Calculated properties

| formula | space group | system | method | result |
|---|---|---|---|---|
| La2IrPd3Ge4 | P4mm | 193Ir Mössbauer spectrum | r²SCAN | quadrupole splitting ΔEQ of Ir 0.20 mm/s; main component Vzz of the EFG tensor at Ir 1.30 ×10²¹ V/m²; Ir-site field-gradient asymmetry parameter 0.00 |
| Mg4AuGa | R-3m, no. 166 | 197Au Mössbauer spectroscopy | r²SCAN | quadrupole splitting ΔEQ of Au -0.03 mm/s; main component Vzz of the EFG tensor at Au -0.26 ×10²¹ V/m²; Au-site field-gradient asymmetry parameter 0.00 |
| Mg2IrPd | P4/mmm | 193Ir Mössbauer spectrum | r²SCAN | quadrupole splitting ΔEQ of Ir 1.06 mm/s; main component Vzz of the EFG tensor at Ir 6.89 ×10²¹ V/m²; Ir-site field-gradient asymmetry parameter 0.00 |
| CsLiAuSb | R3m, no. 160 | 197Au Mössbauer spectroscopy | r²SCAN+rVV10 | quadrupole splitting ΔEQ of Au 4.11 mm/s; main component Vzz of the EFG tensor at Au 38.8 ×10²¹ V/m²; Au-site field-gradient asymmetry parameter 0.00 |
| Pt2AuAl | P4/mmm, no. 123 | 197Au Mössbauer spectroscopy | r²SCAN | quadrupole splitting ΔEQ of Au -1.61 mm/s; main component Vzz of the EFG tensor at Au -15.2 ×10²¹ V/m²; Au-site field-gradient asymmetry parameter 0.00 |
| LaAuBi | P63/mmc, no. 194 | 197Au Mössbauer spectroscopy | r²SCAN+rVV10 | quadrupole splitting ΔEQ of Au -1.28 mm/s; main component Vzz of the EFG tensor at Au -12.0 ×10²¹ V/m²; Au-site field-gradient asymmetry parameter 0.00 |
| LiCuAu2 | P4/mmm | 197Au Mössbauer spectrum | r²SCAN | quadrupole splitting ΔEQ of Au -1.49 mm/s; main component Vzz of the EFG tensor at Au -14.0 ×10²¹ V/m²; Au-site field-gradient asymmetry parameter 0.16 |
| NiGeIrO6 | P-31c | 193Ir Mössbauer spectrum | r²SCAN | quadrupole splitting ΔEQ of Ir 1.23 mm/s; main component Vzz of the EFG tensor at Ir 7.98 ×10²¹ V/m²; Ir-site field-gradient asymmetry parameter 0.02 |
| InIrSe3 | R-3, no. 148 | 193Ir Mössbauer spectroscopy | r²SCAN+rVV10 | quadrupole splitting ΔEQ of Ir 1.32 mm/s; main component Vzz of the EFG tensor at Ir 8.57 ×10²¹ V/m²; Ir-site field-gradient asymmetry parameter 0.00 |
| AgAu2GaTe4 | I-42m, no. 121 | 197Au Mössbauer spectroscopy | r²SCAN+rVV10 | quadrupole splitting ΔEQ of Au -0.21 mm/s; main component Vzz of the EFG tensor at Au -2.01 ×10²¹ V/m²; Au-site field-gradient asymmetry parameter 0.00 |
| Ca2AgAu2 | Immm, no. 71 | 197Au Mössbauer spectroscopy | r²SCAN | quadrupole splitting ΔEQ of Au 3.03 mm/s; main component Vzz of the EFG tensor at Au 27.6 ×10²¹ V/m²; Au-site field-gradient asymmetry parameter 0.46 |
| Ti11Au4Zn9 | Cmmm, no. 65 | 197Au Mössbauer spectroscopy | r²SCAN | quadrupole splitting ΔEQ of Au -1.75 mm/s; main component Vzz of the EFG tensor at Au -16.5 ×10²¹ V/m²; Au-site field-gradient asymmetry parameter 0.11 |
| Ba5Mg4Au4 | I4/m, no. 87 | 197Au Mössbauer spectroscopy | r²SCAN | quadrupole splitting ΔEQ of Au 1.78 mm/s; main component Vzz of the EFG tensor at Au 16.3 ×10²¹ V/m²; Au-site field-gradient asymmetry parameter 0.43 |
| Ti6IrBi | Pm-3, no. 200 | 193Ir Mössbauer spectroscopy | r²SCAN | quadrupole splitting ΔEQ of Ir -0.10 mm/s; main component Vzz of the EFG tensor at Ir -0.58 ×10²¹ V/m²; Ir-site field-gradient asymmetry parameter 0.82 |
| Ba3YIr2O9 | P-3m1 | 193Ir Mössbauer spectrum | r²SCAN | quadrupole splitting ΔEQ of Ir -0.12 mm/s; main component Vzz of the EFG tensor at Ir -0.78 ×10²¹ V/m²; Ir-site field-gradient asymmetry parameter 0.00 |
| PdAuSn6 | C2/m, no. 12 | 197Au Mössbauer spectroscopy | r²SCAN | quadrupole splitting ΔEQ of Au 0.60 mm/s; main component Vzz of the EFG tensor at Au 5.65 ×10²¹ V/m²; Au-site field-gradient asymmetry parameter 0.16 |
| IrCuZn | P3m1 | 193Ir Mössbauer spectrum | r²SCAN | quadrupole splitting ΔEQ of Ir 1.32 mm/s; main component Vzz of the EFG tensor at Ir 8.57 ×10²¹ V/m²; Ir-site field-gradient asymmetry parameter 0.00 |
| MgAuAl2 | Cmcm, no. 63 | 197Au Mössbauer spectroscopy | r²SCAN | quadrupole splitting ΔEQ of Au 0.71 mm/s; main component Vzz of the EFG tensor at Au 6.60 ×10²¹ V/m²; Au-site field-gradient asymmetry parameter 0.26 |
| IrCu2Zn | P4/mmm | 193Ir Mössbauer spectrum | r²SCAN | quadrupole splitting ΔEQ of Ir -0.99 mm/s; main component Vzz of the EFG tensor at Ir -6.44 ×10²¹ V/m²; Ir-site field-gradient asymmetry parameter 0.00 |
| AuGeS | Pca21, no. 29 | 197Au Mössbauer spectroscopy | r²SCAN | quadrupole splitting ΔEQ of Au 1.08 mm/s; main component Vzz of the EFG tensor at Au 8.87 ×10²¹ V/m²; Au-site field-gradient asymmetry parameter 0.96 |
| Ti2IrPd5 | Pbam, no. 55 | 193Ir Mössbauer spectroscopy | r²SCAN | quadrupole splitting ΔEQ of Ir -1.78 mm/s; main component Vzz of the EFG tensor at Ir -11.4 ×10²¹ V/m²; Ir-site field-gradient asymmetry parameter 0.24 |
| Ti6Co5Ir | Immm, no. 71 | 193Ir Mössbauer spectroscopy | r²SCAN | quadrupole splitting ΔEQ of Ir -0.51 mm/s; main component Vzz of the EFG tensor at Ir -3.07 ×10²¹ V/m²; Ir-site field-gradient asymmetry parameter 0.71 |
| Pd9Au2Sn | P4/mmm | 197Au Mössbauer spectrum | r²SCAN | quadrupole splitting ΔEQ of Au 0.10 mm/s; main component Vzz of the EFG tensor at Au 0.99 ×10²¹ V/m²; Au-site field-gradient asymmetry parameter 0.00 |
| Na2Au | I4/mcm, no. 140 | 197Au Mössbauer spectroscopy | r²SCAN | quadrupole splitting ΔEQ of Au -3.25 mm/s; main component Vzz of the EFG tensor at Au -30.6 ×10²¹ V/m²; Au-site field-gradient asymmetry parameter 0.00 |